DFT results

When a Si dangling bond (backed by three Si, a centre of the Pb family) near the interface of model 2 of the SiO2/Si(001) interface (1.2 Å into the Si from interface 2, total charge 0, reaction: Si-H + HF → Si-F + H2) is calculated with r2SCAN + harmonic transition-state theory (remark: one path at one site in one model; only H's modes are counted; no tunnelling; not checked against measurements), the kinetic isotope effect on the forward rate, hydrogen over deuterium (at 125 °C) is 2.6 and the kinetic isotope effect on the forward rate, hydrogen over deuterium (at 400 °C) is 1.9. When regular O atom near the a-SiO2/a-InGaZnO4 interface (model 2) (2.3 Å into the amorphous InGaZnO4 from interface 1, total charge +1, reaction: O-H → H on another O, sought towards the channel's middle) is calculated with r2SCAN + harmonic transition-state theory (remark: one path at one site in one model; only H's modes are counted; no tunnelling; not checked against measurements), the kinetic isotope effect on the forward rate, hydrogen over deuterium (at 125 °C) is 3.3, the kinetic isotope effect on the forward rate, hydrogen over deuterium (at 400 °C) is 2.1, the kinetic isotope effect on the reverse rate, hydrogen over deuterium (at 125 °C) is 3.7 and the kinetic isotope effect on the reverse rate, hydrogen over deuterium (at 400 °C) is 2.4. We ran r2SCAN + harmonic transition-state theory on a near-interface dangling-bond defect on a Si atom bonded to three C atoms, in SiO2 on the polar (0001)/(000-1) surfaces of 4H-SiC (0.8 Å into the 4H-SiC from interface 1, the Si face, (0001), of 4H-SiC against SiO2, total charge +1, reaction: Si-H + H in a bond of the channel → bare Si + H2) (remark: one path at one site in one model; the H2 is bound to the site; only H's modes are counted; no tunnelling; the same calculation in HSE06 missed its lab check) and found that its kinetic isotope effect on the forward rate, hydrogen over deuterium (at 125 °C) is 2.8, its kinetic isotope effect on the forward rate, hydrogen over deuterium (at 400 °C) is 2.0, its kinetic isotope effect on the reverse rate, hydrogen over deuterium (at 125 °C) is 1.9 and its kinetic isotope effect on the reverse rate, hydrogen over deuterium (at 400 °C) is 1.8. We ran r2SCAN + harmonic transition-state theory on a Si dangling bond (backed by two Si and one Ge) near the interface of SiO2 on Si0.5Ge0.5(001) strained to Si (0.8 Å into the Si0.5Ge0.5 from interface 2, total charge 0, reaction: Si• + H2O → Si-OH + H) (remark: one path at one site in one model; the released atom ends up bonded, not free; only H's modes are counted; no tunnelling; not checked against measurements) and found that its kinetic isotope effect on the forward rate, hydrogen over deuterium (at 125 °C) is 7.0, its kinetic isotope effect on the forward rate, hydrogen over deuterium (at 400 °C) is 3.2, its kinetic isotope effect on the reverse rate, hydrogen over deuterium (at 125 °C) is 2.6 and its kinetic isotope effect on the reverse rate, hydrogen over deuterium (at 400 °C) is 1.9. We ran r2SCAN + harmonic transition-state theory on a regular Si-O bond near the interface of Si4O5N2 on Si(001) (0.7 Å into the Si from interface 1, total charge 0, reaction: Si-O + H2 → Si-H + H-O) (remark: one path at one site in one model; only H's modes are counted; no tunnelling; not checked against measurements) and found that its kinetic isotope effect on the forward rate, hydrogen over deuterium (at 125 °C) is 1.6, its kinetic isotope effect on the forward rate, hydrogen over deuterium (at 400 °C) is 1.6, its kinetic isotope effect on the reverse rate, hydrogen over deuterium (at 125 °C) is 2.8 and its kinetic isotope effect on the reverse rate, hydrogen over deuterium (at 400 °C) is 1.9. When an Si2=N• dangling bond near the Si3N4/Si(001) interface (1.6 Å into the amorphous Si3N4 from interface 1, total charge +1, reaction: N-H + H in a bond of the channel → bare N + H2) is calculated with r2SCAN + harmonic transition-state theory (remark: one path at one site in one model; only H's modes are counted; no tunnelling; not checked against measurements), the kinetic isotope effect on the forward rate, hydrogen over deuterium (at 125 °C) is 3.4, the kinetic isotope effect on the forward rate, hydrogen over deuterium (at 400 °C) is 2.2, the kinetic isotope effect on the reverse rate, hydrogen over deuterium (at 125 °C) is 2.1 and the kinetic isotope effect on the reverse rate, hydrogen over deuterium (at 400 °C) is 1.9. We ran r2SCAN + harmonic transition-state theory on an N vacancy near the interface of Si3N4 on the polar faces of Al0.25Ga0.75N (1.4 Å into the Al0.25Ga0.75N from interface 1, the metal face, (0001), of Al0.25Ga0.75N against Si3N4, total charge +2, reaction: H in the N vacancy → the vacancy + H on a nearby anion) (remark: one path at one site in one model; only H's modes are counted; no tunnelling; not checked against measurements) and found that its kinetic isotope effect on the forward rate, hydrogen over deuterium (at 125 °C) is 1.2 and its kinetic isotope effect on the forward rate, hydrogen over deuterium (at 400 °C) is 1.3. When near-interface oxygen vacancy in a-HfO2/a-SiO2 (1.5 Å into the amorphous SiO2 from interface 1, total charge +2, reaction: H in the O vacancy + H on a nearby anion → the vacancy + H2) is calculated with r2SCAN + harmonic transition-state theory (remark: one path at one site in one model; more than one step, with one saddle converged; the reactants have a lower arrangement; only H's modes are counted; no tunnelling; not checked against measurements), the kinetic isotope effect on the forward rate, hydrogen over deuterium (at 125 °C) is 2.9 and the kinetic isotope effect on the forward rate, hydrogen over deuterium (at 400 °C) is 2.0. We ran r2SCAN + harmonic transition-state theory on near-interface oxygen vacancy in a-HfO2/a-InGaZnO4 (5.6 Å into the amorphous HfO2 from interface 2, total charge +2, reaction: H in the O vacancy + H on a nearby anion → the vacancy + H2) (remark: one path at one site in one model; the H2 is bound to the site; an end point may not be fully relaxed; may include a change elsewhere in the stack; the reactants have a lower arrangement; only H's modes are counted, with one too many at the saddle; no tunnelling; not checked against measurements) and found that its kinetic isotope effect on the forward rate, hydrogen over deuterium (at 125 °C) is 0.9 and its kinetic isotope effect on the forward rate, hydrogen over deuterium (at 400 °C) is 1.0. We ran r2SCAN + harmonic transition-state theory on normal O site near the interface of an amorphous Al2O3 film on amorphous In3GaZn2O8 (2.0 Å into the amorphous Al2O3 from interface 1, total charge +1, reaction: O-H → H on another O, sought towards the channel's middle) (remark: one path at one site in one model; only H's modes are counted; no tunnelling; not checked against measurements) and found that its kinetic isotope effect on the forward rate, hydrogen over deuterium (at 125 °C) is 3.2, its kinetic isotope effect on the forward rate, hydrogen over deuterium (at 400 °C) is 2.2, its kinetic isotope effect on the reverse rate, hydrogen over deuterium (at 125 °C) is 3.5 and its kinetic isotope effect on the reverse rate, hydrogen over deuterium (at 400 °C) is 2.3. We ran r2SCAN + harmonic transition-state theory on normal O site near the interface of an amorphous Al2O3 film on amorphous InGaZn4O7 (1.0 Å into the amorphous InGaZn4O7 from interface 1, total charge +1, reaction: among the atoms of O-H, a step that breaks Zn-O and O-H and forms In-O and O-H) (remark: one path at one site in one model; a more direct path may be much lower; only H's modes are counted; no tunnelling; not checked against measurements) and found that its kinetic isotope effect on the forward rate, hydrogen over deuterium (at 125 °C) is 3.8 and its kinetic isotope effect on the forward rate, hydrogen over deuterium (at 400 °C) is 2.3. We ran r2SCAN + harmonic transition-state theory on a normal Si-Si bond near the interface between SiO2 and Si0.75Ge0.25(001) strained to the Si lattice constant (1.6 Å into the Si0.75Ge0.25 from interface 1, total charge 0, reaction: Si-Si + H2 → Si-H + H-Si) (remark: one path at one site in one model; the reactants have a lower arrangement; only H's modes are counted; no tunnelling; not checked against measurements) and found that its kinetic isotope effect on the forward rate, hydrogen over deuterium (at 125 °C) is 2.8 and its kinetic isotope effect on the forward rate, hydrogen over deuterium (at 400 °C) is 2.3. We ran r2SCAN + harmonic transition-state theory on an O vacancy near the interface of amorphous Al2O3 on amorphous InGa3Zn2O8 (5.1 Å into the amorphous Al2O3 from interface 2, total charge 0, reaction: the O vacancy + H2 → 2 H on its cations) (remark: one path at one site in one model; the reactants have a lower arrangement; only H's modes are counted; no tunnelling; not checked against measurements) and found that its kinetic isotope effect on the forward rate, hydrogen over deuterium (at 125 °C) is 2.7 and its kinetic isotope effect on the forward rate, hydrogen over deuterium (at 400 °C) is 2.3. When a dangling orbital on arsenic back-bonded to two Ga atoms close to where Al2O3 meets the As-terminated (001) face of GaAs (0.7 Å into the GaAs from interface 1, the upper As-terminated (001) face of GaAs against Al2O3, total charge 0, reaction: among the atoms of As• + H2O, a step that breaks O-H and forms As-H and Al-O) is calculated with r2SCAN + harmonic transition-state theory (remark: one path at one site in one model; a more direct path may be much lower; the reactants have a lower arrangement; only H's modes are counted; no tunnelling; not checked against measurements), the kinetic isotope effect on the forward rate, hydrogen over deuterium (at 125 °C) is 4.3 and the kinetic isotope effect on the forward rate, hydrogen over deuterium (at 400 °C) is 2.4. We ran r2SCAN + harmonic transition-state theory on a Si dangling bond (backed by two Si and one O) near the interface of HfO2/SiO2 on Si(001) (0.6 Å into the Si from interface 1, the upper (001) face of Si against SiO2, total charge 0, reaction: Si• + H2 → Si-H + H) (remark: one path at one site in one model; the released atom ends up bonded, not free; only H's modes are counted; no tunnelling; the same calculation in HSE06 missed its lab check) and found that its kinetic isotope effect on the forward rate, hydrogen over deuterium (at 125 °C) is 5.2, its kinetic isotope effect on the forward rate, hydrogen over deuterium (at 400 °C) is 3.0, its kinetic isotope effect on the reverse rate, hydrogen over deuterium (at 125 °C) is 3.6 and its kinetic isotope effect on the reverse rate, hydrogen over deuterium (at 400 °C) is 2.2. When a Si dangling bond (backed by three Si, a centre of the Pb family) near the interface of Si2N2O on Si(001) (0.8 Å into the Si from interface 1, total charge +1, reaction: among the atoms of Si-H + H in a bond of the channel, a step that breaks Si-H and forms Si-Si and H-H) is calculated with r2SCAN + harmonic transition-state theory (remark: one path at one site in one model; a more direct path may be much lower; only H's modes are counted; no tunnelling; the same calculation in HSE06 missed its lab check), the kinetic isotope effect on the forward rate, hydrogen over deuterium (at 125 °C) is 1.7, the kinetic isotope effect on the forward rate, hydrogen over deuterium (at 400 °C) is 1.5, the kinetic isotope effect on the reverse rate, hydrogen over deuterium (at 125 °C) is 2.6 and the kinetic isotope effect on the reverse rate, hydrogen over deuterium (at 400 °C) is 2.2.